orthorhombic Ge3Pb5 [No. 42]; DFT-r2SCAN; density: 7.617 g/cm3; mean nearest-neighbour (NN) spacing: 2.673 Å; cell parameter a: 8.902 Å; lattice constant b: 9.213 Å; lattice constant c: 13.33 Å; mean bond length at the Pb site for 4-fold coordination: 2.898 Å